Computed values

With r²SCAN+rVV10, we obtain for the Ba$_3$SnO (100) [Pm$\bar{3}$m]/lithium bromide (100) [Fm$\bar{3}$m] interface (remark: this method failed a lab check: work of separation) a work of separation of 0.393 J/m².
With r²SCAN+rVV10, we obtain for P42/mnm TiO2(101) on P212121 BaSiO3(001) a work of separation of 1.21 J/m², a shortest distance across of 2.03 Å and an interface dipole of 2.72 eV.
Calculations on the titanium dioxide (101) [I4$_1$/amd]/hafnium disulfide (0001) [P$\bar{3}$m1] interface with r²SCAN+rVV10 yield a work of separation of 0.268 J/m², a shortest distance across of 2.83 Å and an interface dipole of 0.0534 eV.
Calculations on the zinc orthostannate (001) [Imma] [spinel (100)]/gold(I) iodide (001) [P4$_2$/ncm] interface with r²SCAN+rVV10 yield a work of separation of 0.353 J/m², a shortest distance across of 3.31 Å and an interface dipole of 0.307 eV.